Formula; System; Theory; Remark; O 1s XPS binding energy shift vs. the mean over O atoms in the defect-free film [eV]
amorphous InGaZnO₄ (a-InGaZnO₄); "O atom (neighbours Ga at 1.89 Å (which has 4 O), Ga at 1.92 Å (4 O), In at 2.20 Å (5 O), Zn at 2.20 Å (5 O); 2.54 Å from the defect) at an O vacancy (charge +2; the missing O was bonded to 3 In and 1 Ga; nearest metals Ga at 2.2 Å, In at 2.2 Å, In at 2.3 Å, In at 2.6 Å and Ga at 3.4 Å)"; HSE06 ΔSCF on r²SCAN geometries; "not checked against measurements; a learned potential made the glass; without the cell's charged background, about 0.2 eV higher per unit of positive charge"; 1.31